Simulation summary

Ba2HfIrO6 (space group Fm-3m, No. 225)
functional: r²SCAN
absorption of a small sphere in water (400 to 700 nm): 2.6 μm²/μm³
absorption of a small sphere in water (700 to 1350 nm): 1.0 μm²/μm³

SmNi2Si2 (space group I4/mmm, No. 139)
functional: r²SCAN
absorption of a small sphere in water (400 to 700 nm): 21 μm²/μm³
absorption of a small sphere in water (700 to 1350 nm): 8.0 μm²/μm³

Pd5Au5In2 (space group C2/m, No. 12)
functional: r²SCAN
absorption of a small sphere in water (400 to 700 nm): 23 μm²/μm³
absorption of a small sphere in water (700 to 1350 nm): 4.5 μm²/μm³

CaZrSb (space group P4/nmm, No. 129)
functional: r²SCAN+rVV10
absorption of a small sphere in water (400 to 700 nm): 12 μm²/μm³
absorption of a small sphere in water (700 to 1350 nm): 5.3 μm²/μm³

YScAl4 (space group F-43m, No. 216)
functional: r²SCAN
absorption of a small sphere in water (400 to 700 nm): 13 μm²/μm³
absorption of a small sphere in water (700 to 1350 nm): 3.8 μm²/μm³

Sr3Rh8B6 (space group Fmmm)
functional: r²SCAN
absorption of a small sphere in water (400 to 700 nm): 17 μm²/μm³
absorption of a small sphere in water (700 to 1350 nm): 6.1 μm²/μm³

Sc3Hf2NbN6 (space group C2/m)
functional: r²SCAN
absorption of a small sphere in water (400 to 700 nm): 44 μm²/μm³
absorption of a small sphere in water (700 to 1350 nm): 4.3 μm²/μm³

YZrZn10 (space group Pmmm)
functional: r²SCAN
absorption of a small sphere in water (400 to 700 nm): 11 μm²/μm³
absorption of a small sphere in water (700 to 1350 nm): 5.5 μm²/μm³

Mg3Rh2Zn4 (space group C2/m)
functional: r²SCAN
absorption of a small sphere in water (400 to 700 nm): 15 μm²/μm³
absorption of a small sphere in water (700 to 1350 nm): 6.0 μm²/μm³

PtCuAl2 (space group Fm-3m, No. 225)
functional: r²SCAN
absorption of a small sphere in water (400 to 700 nm): 17 μm²/μm³
absorption of a small sphere in water (700 to 1350 nm): 8.2 μm²/μm³

CaAuIn (space group P-6m2)
functional: r²SCAN
absorption of a small sphere in water (400 to 700 nm): 29 μm²/μm³
absorption of a small sphere in water (700 to 1350 nm): 4.8 μm²/μm³

Mg6IrCu5 (space group Cmmm, No. 65)
functional: r²SCAN
absorption of a small sphere in water (400 to 700 nm): 18 μm²/μm³
absorption of a small sphere in water (700 to 1350 nm): 2.8 μm²/μm³